- gaseous Si2H5Cl, name: chlorodisilane: G0W0@ωB97X-D3(BJ)//ωB97X-D3(BJ) binding energy of the occupied level numbered 1 from the HOMO, degenerate sets counted once 10.7 eV, binding energy of the occupied level numbered 2 from the HOMO, degenerate sets counted once 11.7 eV, binding energy of the occupied level numbered 3 from the HOMO, degenerate sets counted once 12.6 eV, binding energy of the occupied level numbered 4 from the HOMO, degenerate sets counted once 12.8 eV, binding energy of the occupied level numbered 5 from the HOMO, degenerate sets counted once 12.9 eV, binding energy of the occupied level numbered 6 from the HOMO, degenerate sets counted once 13.8 eV
- Ge-site-doped SiGe (F-43m) with 3.7×10²⁰ Pb atoms per cm³ (1.56% of that sublattice), ordered alloy, periodic array of neutral dopants, at the undoped r2SCAN lattice, no spin-orbit coupling: TASK on r2SCAN geometries (remark: not checked against measurements) computed E$_g$ (undoped host) 1.105 eV, computed eigenvalue gap between occupied and empty bands of the doped system on the k-mesh used 1.073 eV
- 2H-aluminum nitride, calcium–carbon defect pair (Ca$_\text{Al}$–C$_\text{N}$), charge +4, C1 symmetry, atom: the defect's C, with 1 N and 2 Al as neighbours: r²SCAN highest single-atom vibrational wavenumber with all other atoms frozen 1656 cm-1, middle principal Einstein frequency of the atom with the rest of the lattice held fixed 326 cm-1, ν̃_E (softest axis, all other atoms fixed) 312 cm-1
- amorphous indium gallium zinc oxide with an atomic ratio of In:Ga:Zn = 1:3:6, Zn atom (bonded to 4 O at 1.98 to 2.03 Å), defect-free, quenched sample 8: r²SCAN (remark: such values missed their lab check; a learned potential made the glass) C_Q(⁶⁷Zn) -15.0 MHz, EFG asymmetry parameter η 0.71
- rhombohedral bismuth selenide (space group #166), interstitial phosphorus (P$_\text{i}$), in the growth that favours it most, with chemical potentials relative to the elements of 0 eV for P: r2SCAN+rVV10 with HSE06 band edges (remark: a lower state may be missing; an unsure finite-size correction; not checked against measurements) defect formation energy at the valence band maximum (q = +5) 0.05 eV
- α-cristobalite SiO$_2$(101) surface with 4.9 single silanol groups/nm², reaction O-In(NMe2)2* + NH3 → O-In(NH2)(NMe2)* + HNMe2 (co-reactant's ligand exchange; following O-H* + In(NMe2)3 → O-In(NMe2)2* + HNMe2; the grafted In is bonded to one O and one OH of the surface), 1.63 nm² cell: HSE06-D3(BJ)//r2SCAN+rVV10 (remark: r2SCAN+rVV10 missed its lab check on barriers; a barrierless path may exist; a higher saddle may lie on the way; a lower path may exist; the saddle covers only a later part of the step; the starting surface has a lower form) intrinsic activation energy (adsorbed state to transition state) 0.29 eV, transition state energy E$_{TS}$ referenced to the non-interacting reactants -0.52 eV
- oxidation of the Si-Si bond in the silicon cluster model Si(SiH$_3$)F$_2$-SiH$_3$ by H$_2$O$_2$ in aqueous solution, no further explicit waters, etchant at 1 mol/L, one-step oxidation: ωB97M-V/C-PCM//B3LYP-D4 (remark: this method missed its lab check; a closed shell was kept, though an open one is lower; probably too high, as this functional overestimates saddles with a long O-O bond) effective activation Gibbs energy at 25 °C (maximum rise above the lowest preceding minimum, reactants included) 138.4 kJ/mol, log10(k$_{Eyring}$/s⁻¹) per bond at 25 °C with 1 mol/L etchant -11.4
- SiO2 on Si(111), O atom (bonded to 2 Si at 1.62 to 1.64 Å with an angle of 140°; 2.6 Å from the defect's centre; 5.1 Å into the amorphous SiO2 from the other interface) at an O vacancy (charge 0; 5.6 Å into the amorphous SiO2 from the interface) in a stack: HSE06 ΔSCF (remark: atoms' shifts narrowly missed their lab check; one small model of the interface) O 1s core-level shift with respect to the mean binding energy in the interior of a-SiO$_2$ without the defect -0.56 eV